According to r2SCAN meta-GGA, hafnium on the lanthanum site (HfLa) in A-type lanthanum oxide (total spin moment of 1 μB in the 0 charge state and 0 μB in the -1 charge state, with a metastable structure in the 0 charge state) (remark: one charge is never the lowest (negative U); such values missed their lab check) has a relaxation energy (charge 0, from the geometry of charge -1) of 0.68 eV, a Huang Rhys factor (charge 0, from the geometry of charge -1) of 20, an effective phonon energy (charge 0, along the 0/-1 configuration coordinate) of 24 meV and an effective phonon energy (charge -1, along the 0/-1 configuration coordinate) of 22 meV.
At the HSE06 on r²SCAN geometries level, an In atom (with a share of the trapped electrons; neighbours O at 2.11, 2.12, 2.25 and 2.26 Å; nearest metal Ga at 2.67 Å; 3.15 Å from the defect) at interstitial H (charge -1; as a hydroxyl; nearest metals Ga at 2.3 Å, Ga at 2.5 Å, In at 2.5 Å, In at 3.2 Å and In at 3.2 Å) in amorphous ternary oxide containing indium and gallium in a mole ratio of 1 to 1 (remark: such values missed their lab check, which had only other elements; a learned potential made the glass; metals trap two of the electrons, and in HSE06 such forms are almost never as stable as charge +1; includes a lasting rearrangement of the glass) shows a quadrupole coupling C_Q of ¹¹⁵In of 356 MHz and a field-gradient asymmetry η of 0.30.
According to ωB97M-V/C-PCM//B3LYP-D4, the OH⁻-induced splitting of the Sc–O bond in a water-solvated scandium silicate cluster (Sc(OH)2(H2O)-OSi(OH)3) (3 additional explicit water molecules, 1 M etchant, hydrolysis) (remark: this method missed its lab check; the change with temperature is unreliable; the metal has fewer neighbors than in many solids, so may react far more easily than its film; the metal may hold too few waters; ωB97M-V's barriers on metals are below measured ones; forms with a further bridge, which can be much lower, were left out) has a log10 of the Eyring rate per bond in s⁻¹ (80 °C, 1 mol/L of etchant) of 5.6.
At the PBEsol on rescaled r²SCAN geometries level, migration of the carbon interstitial in hexagonal Ta5N6 in P6_3/mcm (in its equilibrium configuration C kicks out a host N atom and occupies its site) (remark: not checked against measurements; the real crystal is probably full of vacancies, unlike this ideal one) shows a migration barrier for diffusion within the (001) plane (without zero-point energy) of 3.33 eV and a migration barrier for diffusion within the (001) plane (with zero-point energy from r2SCAN) of 3.29 eV.